Computed values

[r2SCAN+rVV10] Ir(111) surface with a 1/4 ML (2×2) oxygen overlayer in fcc hollow sites, C atom (bonded to 3 H and C; 2.4 Å above the adsorbate-free surface's top heavy atom) of intact adsorbed C2H6, θ = 0.98 nm⁻²: bonded C–H distance = 1.09 Å, C–C bond length = 1.51 Å